With PBE0-D3(BJ) on r2SCAN+rVV10 geometries, we obtain for the reaction Hf-O + H2 → Hf-H + H-O of one molecule with one Hf-O bond in vitreous HfSiO4 (at one 2.24 Å bond picked as typical, with the attacked Hf bonded to 6 O, and the leaving O to 1 Si and 2 Hf at angles of 104° and 127° to the bond) (remark: a learned potential made the glass) a calculated E_LUMO − E_HOMO at Γ for the starting cell without the molecule of 6.71 eV and a calculated band gap Eg of the simulation cell (Γ point, pre-reactive complex) of 6.73 eV.

With PBE0-D3(BJ) on r2SCAN+rVV10 geometries, we obtain for the reaction Si-N + H2O → Si-OH + H-N of one molecule with one Si-N bond in vitreous Hf2Si2O5N2 (at one 1.78 Å bond picked for a low transition state and for a low product, with the attacked Si bonded to 3 O and 1 N, and the leaving N to 3 Si at angles of 116° and 120° to the bond) (remark: a learned potential made the glass) a calculated E_LUMO − E_HOMO at Γ for the starting cell without the molecule of 4.96 eV, a calculated band gap Eg of the simulation cell (Γ point, pre-reactive complex) of 5.00 eV, a calculated zone-centre energy gap of the cell at the reaction's saddle point of 4.98 eV and a calculated zone-center band gap of the reacted supercell of 4.93 eV.

With r2SCAN+rVV10, we obtain for the reaction Si-CH3 + HBr → Si-Br + CH4 of one molecule with one Si-CH3 bond in low-k organosilicate glass (SiCOH) with a 2:3 CH3:Si ratio (Si27C18O45H54 supercell) (at one 1.83 Å bond picked as typical, with the attacked Si bonded to 3 O and 1 C, and the leaving C to 3 H and 1 Si at angles of 109°, 110° and 113° to the bond) (remark: the glass is a bond-switching model) a calculated E_LUMO − E_HOMO at Γ for the starting cell without the molecule of 6.12 eV, a calculated band gap Eg of the simulation cell (Γ point, pre-reactive complex) of 5.98 eV, a calculated zone-centre energy gap of the cell at the reaction's saddle point of 4.53 eV and a calculated zone-center band gap of the reacted supercell of 6.11 eV.

With PBE0-D3(BJ) on r2SCAN+rVV10 geometries, we obtain for the reaction Si-CH3 + H2O → Si-OH + CH4 of one molecule with one Si-CH3 bond in hydrogenated amorphous silicon carbide (SiC:H) with 42% H (modelled as Si40C44H60) (at one 1.89 Å bond picked for a low product, with the attacked Si bonded to 3 C and 1 Si, and the leaving C to 3 H and 1 Si at angles of 107°, 107° and 119° to the bond) (remark: the glass is a bond-switching model) a calculated E_LUMO − E_HOMO at Γ for the starting cell without the molecule of 4.67 eV, a calculated band gap Eg of the simulation cell (Γ point, pre-reactive complex) of 4.68 eV, a calculated zone-centre energy gap of the cell at the reaction's saddle point of 4.58 eV and a calculated zone-center band gap of the reacted supercell of 4.65 eV.

Calculations on the reaction Hf-O + H2 → Hf-H + H-O of one molecule with one Hf-O bond in vitreous HfO2 (at one 1.91 Å bond picked for a low product, with the attacked Hf bonded to 6 O, and the leaving O to 2 Hf at an angle of 140° to the bond) with r2SCAN+rVV10 (remark: a learned potential made the glass) yield a calculated E_LUMO − E_HOMO at Γ for the starting cell without the molecule of 4.43 eV and a calculated band gap Eg of the simulation cell (Γ point, pre-reactive complex) of 4.42 eV.

Calculations on the reaction Si-O + HF → Si-F + H-O of one molecule with one Si-O bond in non-crystalline SiOCN with 11 atom % H (represented by Si40O40N18C10H14) (at one 1.65 Å bond picked for a low transition state, with the attacked Si bonded to 1 O, 2 N and 1 C, and the leaving O to 2 Si at an angle of 121° to the bond) with PBE0-D3(BJ) on r2SCAN+rVV10 geometries (remark: the glass is a bond-switching model) yield a calculated E_LUMO − E_HOMO at Γ for the starting cell without the molecule of 6.04 eV, a calculated band gap Eg of the simulation cell (Γ point, pre-reactive complex) of 6.03 eV and a calculated zone-center band gap of the reacted supercell of 5.93 eV.

Calculations on the reaction Si-N + H2 → Si-H + H-N of one molecule with one Si-N bond in silicon-rich amorphous SiN:H containing 13 at.% hydrogen (modeled as Si52N56H16) (at one 1.71 Å bond picked as typical, with the attacked Si bonded to 4 N, and the leaving N to 3 Si at angles of 105° and 117° to the bond) with PBE0-D3(BJ) on r2SCAN+rVV10 geometries (remark: the glass is a bond-switching model; the attacked bond doesn't fully break) yield a calculated zone-centre energy gap of the cell at the reaction's saddle point of 3.95 eV and a calculated zone-center band gap of the reacted supercell of 3.94 eV.

Calculations on the reaction Si-O + NH3 → Si-NH2 + H-O of one molecule with one Si-O bond in Si40O70 model of amorphous SiOₓ with x = 1.75 (at one 1.61 Å bond picked as typical, with the attacked Si bonded to 4 O, and the leaving O to 2 Si at an angle of 142° to the bond) with PBE0-D3(BJ) on r2SCAN+rVV10 geometries (remark: the glass is a bond-switching model) yield a calculated E_LUMO − E_HOMO at Γ for the starting cell without the molecule of 6.75 eV, a calculated band gap Eg of the simulation cell (Γ point, pre-reactive complex) of 6.71 eV, a calculated zone-centre energy gap of the cell at the reaction's saddle point of 6.68 eV and a calculated zone-center band gap of the reacted supercell of 6.75 eV.

With PBE0-D3(BJ) on r2SCAN+rVV10 geometries, we obtain for the reaction Ge-O + H2 → Ge-H + H-O of one molecule with one Ge-O bond in vitreous GeO2 (at one 1.77 Å bond picked for a low transition state, with the attacked Ge bonded to 4 O, and the leaving O to 2 Ge at an angle of 116° to the bond) (remark: a learned potential made the glass) a calculated E_LUMO − E_HOMO at Γ for the starting cell without the molecule of 5.89 eV and a calculated band gap Eg of the simulation cell (Γ point, pre-reactive complex) of 5.92 eV.

With PBE0-D3(BJ) on r2SCAN+rVV10 geometries, we obtain for the reaction P-O + HF → P-F + H-O of one molecule with one P-O bond in phosphosilicate glass (P/Si molar ratio 0.125, simulated as Si32P4O74) (at one 1.58 Å bond picked for a low transition state, with the attacked P bonded to 4 O, and the leaving O to 2 P at an angle of 132° to the bond) (remark: the glass is a bond-switching model) a calculated E_LUMO − E_HOMO at Γ for the starting cell without the molecule of 7.79 eV and a calculated zone-center band gap of the reacted supercell of 7.67 eV.

With PBE0-D3(BJ) on r2SCAN+rVV10 geometries, we obtain for the reaction Si-H + NH3 → Si-NH2 + H2 of one molecule with one Si-H bond in hydrogenated a-SiCN containing 21 atom % H (Si46N32C26H28 supercell) (at one 1.49 Å bond picked for a low transition state, with the attacked Si bonded to 1 H and 3 N, and the leaving H to 1 Si) (remark: the glass is a bond-switching model; this glass's gap and easiest reactions may be those of defects) a calculated E_LUMO − E_HOMO at Γ for the starting cell without the molecule of 3.19 eV, a calculated band gap Eg of the simulation cell (Γ point, pre-reactive complex) of 3.22 eV and a calculated zone-center band gap of the reacted supercell of 3.17 eV.

Calculations on the reaction Si-O + H2 → Si-H + H-O of one molecule with one Si-O bond in amorphous silicon oxycarbide with 9% C and no H (modelled as Si42C10O64) (at one 1.61 Å bond picked as typical, with the attacked Si bonded to 4 O, and the leaving O to 2 Si at an angle of 121° to the bond) with PBE0-D3(BJ) on r2SCAN+rVV10 geometries (remark: the glass is a bond-switching model) yield a calculated E_LUMO − E_HOMO at Γ for the starting cell without the molecule of 7.16 eV and a calculated band gap Eg of the simulation cell (Γ point, pre-reactive complex) of 7.18 eV.

With PBE0-D3(BJ) on r2SCAN+rVV10 geometries, we obtain for the reaction Si-O + H2O → Si-OH + H-O of one molecule with one Si-O bond in Si28B6P4O75 model of BPSG with three B and two P for every 14 Si (at one 1.66 Å bond picked for a low transition state, with the attacked Si bonded to 4 O, and the leaving O to 1 P and 1 Si at an angle of 123° to the bond) (remark: the glass is a bond-switching model; the molecule splits at another bond first) a calculated zone-center band gap of the reacted supercell of 7.80 eV.

Calculations on the reaction Si-F + H2O → Si-OH + HF of one molecule with one Si-F bond in FSG (SiOF) with 7 at.% F (modeled as Si36F8O68) (at one 1.58 Å bond picked as typical, with the attacked Si bonded to F at 1.58, O at 1.60, O at 1.61 and O at 1.61 Å, and the leaving F to 1 Si) with PBE0-D3(BJ) on r2SCAN+rVV10 geometries (remark: the glass is a bond-switching model) yield a calculated E_LUMO − E_HOMO at Γ for the starting cell without the molecule of 8.47 eV, a calculated band gap Eg of the simulation cell (Γ point, pre-reactive complex) of 8.16 eV, a calculated zone-centre energy gap of the cell at the reaction's saddle point of 8.36 eV and a calculated zone-center band gap of the reacted supercell of 8.44 eV.

With PBE0-D3(BJ) on r2SCAN+rVV10 geometries, we obtain for the reaction Si-C + H2S → Si-SH + H-C of one molecule with one Si-C bond in hydrogenated a-SiCN containing 39 atom % H (Si36N22C28H54 supercell) (at one 1.84 Å bond picked as typical, with the attacked Si bonded to 2 N and 2 C, and the leaving C to 2 H and 2 Si at angles of 106°, 113° and 114° to the bond) (remark: the glass is a bond-switching model) a calculated E_LUMO − E_HOMO at Γ for the starting cell without the molecule of 5.67 eV, a calculated band gap Eg of the simulation cell (Γ point, pre-reactive complex) of 5.67 eV, a calculated zone-centre energy gap of the cell at the reaction's saddle point of 5.59 eV and a calculated zone-center band gap of the reacted supercell of 5.64 eV.

Calculations on the reaction Si-O + H2O → Si-OH + H-O of one molecule with one Si-O bond in organosilicate glass (SiCOH) with CH3/Si = 1/3 (Si30C10O55H30 model) (at one 1.6 Å bond picked as typical, with the attacked Si bonded to 4 O, and the leaving O to 2 Si at an angle of 164° to the bond) with PBE0-D3(BJ) on r2SCAN+rVV10 geometries (remark: the glass is a bond-switching model; a higher saddle may lie on the way) yield a calculated zone-centre energy gap of the cell at the reaction's saddle point of 7.79 eV.

Calculations on the reaction B-N + HF → B-F + H-N of one molecule with one B-N bond in non-crystalline SiBCN with 8 atom % H (represented by Si28B24N54C8H10) (at one 1.43 Å bond picked as typical, with the attacked B bonded to 3 N, and the leaving N to 3 B at angles of 111° and 123° to the bond) with PBE0-D3(BJ) on r2SCAN+rVV10 geometries (remark: the glass is a bond-switching model; this glass's gap and easiest reactions may be those of defects) yield a calculated E_LUMO − E_HOMO at Γ for the starting cell without the molecule of 4.09 eV and a calculated band gap Eg of the simulation cell (Γ point, pre-reactive complex) of 4.11 eV.

Calculations on the reaction Al-O + HF → Al-F + H-O of one molecule with one Al-O bond in vitreous Zr2Al2O7 (at one 2 Å bond picked as typical, with the attacked Al bonded to 6 O, and the leaving O to 2 Al and 1 Zr at angles of 98° and 126° to the bond) with PBE0-D3(BJ) on r2SCAN+rVV10 geometries (remark: a learned potential made the glass; the molecule falls apart with no barrier) yield a calculated zone-center band gap of the reacted supercell of 5.85 eV.

Calculations on the reaction In-O + H2O → In-OH + H-O of one molecule with one In-O bond in vitreous InGaZnO4 (at one 2.09 Å bond picked as typical, with the attacked In bonded to 5 O, and the leaving O to 1 Ga, 1 Zn and 1 In at angles of 102° and 137° to the bond) with PBE0-D3(BJ) on r2SCAN+rVV10 geometries (remark: a learned potential made the glass; the attacked bond doesn't fully break) yield a calculated zone-centre energy gap of the cell at the reaction's saddle point of 3.34 eV.

With PBE0-D3(BJ) on r2SCAN+rVV10 geometries, we obtain for the reaction Si-N + H2O → Si-OH + H-N of one molecule with one Si-N bond in vitreous Si2N2O (at one 1.75 Å bond picked as typical, with the attacked Si bonded to 4 N, and the leaving N to 3 Si at angles of 109° and 121° to the bond) (remark: a learned potential made the glass) a calculated E_LUMO − E_HOMO at Γ for the starting cell without the molecule of 5.91 eV and a calculated band gap Eg of the simulation cell (Γ point, pre-reactive complex) of 6.00 eV.

Calculations on the reaction Si-O + HCl → Si-Cl + H-O of one molecule with one Si-O bond in Si22C22O33H66 model of organosilicate glass (SiCOH) with a methyl-to-silicon ratio of 1 (at one 1.64 Å bond picked for a low transition state, with the attacked Si bonded to O at 1.62, O at 1.64, O at 1.65 and C at 1.84 Å, and the leaving O to 2 Si at an angle of 127° to the bond) with PBE0-D3(BJ) on r2SCAN+rVV10 geometries (remark: the glass is a bond-switching model) yield a calculated E_LUMO − E_HOMO at Γ for the starting cell without the molecule of 7.60 eV, a calculated band gap Eg of the simulation cell (Γ point, pre-reactive complex) of 7.74 eV, a calculated zone-centre energy gap of the cell at the reaction's saddle point of 7.67 eV and a calculated zone-center band gap of the reacted supercell of 7.53 eV.

With PBE0-D3(BJ) on r2SCAN+rVV10 geometries, we obtain for the reaction Si-O + HF → Si-F + H-O of one molecule with one Si-O bond in organosilicate glass (SiCOH) with CH2 as a quarter of its bridges (modelled as Si32C16O48H32) (at one 1.62 Å bond picked as typical, with the attacked Si bonded to 4 O, and the leaving O to 2 Si at an angle of 144° to the bond) (remark: the glass is a bond-switching model) a calculated E_LUMO − E_HOMO at Γ for the starting cell without the molecule of 7.01 eV, a calculated band gap Eg of the simulation cell (Γ point, pre-reactive complex) of 7.05 eV, a calculated zone-centre energy gap of the cell at the reaction's saddle point of 6.93 eV and a calculated zone-center band gap of the reacted supercell of 7.03 eV.

With PBE0-D3(BJ) on r2SCAN+rVV10 geometries, we obtain for the reaction Si-N + NH3 → Si-NH2 + H-N of one molecule with one Si-N bond in amorphous silicon nitride with 20 at.% incorporated H (SiN:H, simulated as Si44N62H26) (at one 1.72 Å bond picked as typical, with the attacked Si bonded to 4 N, and the leaving N to 3 Si at angles of 123° and 147° to the bond) (remark: the glass is a bond-switching model) a calculated E_LUMO − E_HOMO at Γ for the starting cell without the molecule of 6.19 eV and a calculated band gap Eg of the simulation cell (Γ point, pre-reactive complex) of 6.20 eV.

Calculations on the reaction Si-N + NH3 → Si-NH2 + H-N of one molecule with one Si-N bond in vitreous Si3N4 (at one 1.8 Å bond picked for a low transition state, with the attacked Si bonded to 4 N, and the leaving N to 3 Si at angles of 114° and 115° to the bond) with PBE0-D3(BJ) on r2SCAN+rVV10 geometries (remark: a learned potential made the glass) yield a calculated E_LUMO − E_HOMO at Γ for the starting cell without the molecule of 4.89 eV and a calculated band gap Eg of the simulation cell (Γ point, pre-reactive complex) of 5.05 eV.